C12H8O4N2 [#2] was studied in r2SCAN+rVV10, where its C 2p electron count per atom (filled states) equals 2.5, its DOS-weighted average of E − E_VBM over occupied C 2p states equals -4.90 eV, its H 1s electron count per atom (filled states) equals 0.6, its DOS-weighted average of E − E_VBM over occupied H 1s states equals -6.04 eV, its O 2p electron count per atom (filled states) equals 4.6 and its DOS-weighted average of E − E_VBM over occupied O 2p states equals -4.18 eV.
Within r2SCAN, La2Pd5Ga4 [#69] is found to have a reflection dip wavelength λ_dip of 400 nm and a reflectance at the dip minimum of 38 %.
Within r2SCAN, Ti2NbAlC [#123] is found to have an elastic tensor component C11 of 344 GPa, an elastic tensor component C12 of 88.1 GPa, an elastic tensor component C13 of 92.8 GPa, an elastic tensor component C33 of 344 GPa, an elastic tensor component C44 of 37.9 GPa and an elastic tensor component C66 of 115 GPa.
Within r2SCAN, Na3Ho2BiO6 [C2/m] is found to have a cell volume per atom of 14 Å³/atom.
KAg2Br3 [#59] was studied in r2SCAN+rVV10, where its avg. Bader vol. (K) equals 21.2 Å^3, its avg. Bader vol. (Ag) equals 22.1 Å^3 and its avg. Bader vol. (Br) equals 34.2 Å^3.
Within r2SCAN, Pt5AlSi [#123] is found to have a cell volume per atom of 15 Å³/atom.
YMnRuSi2 [I-4m2] was studied in r2SCAN, where its ratio of absorption cross-section to particle volume for a small sphere suspended in water at wavelengths of 400 to 700 nm equals 16 μm²/μm³ and its ratio of absorption cross-section to particle volume for a small sphere suspended in water at wavelengths of 700 to 1350 nm equals 4.7 μm²/μm³.
CaYbH2Cl2 [P4mm] was studied in r2SCAN, where its electron density-of-states effective mass equals 0.67 m_0, its effective conduction band density of states (300 K) equals 1.4e+19 cm⁻³, its gap to the next-higher conduction band equals 1.07 eV and its ΔE(VB1–VB2) equals 0.00 eV.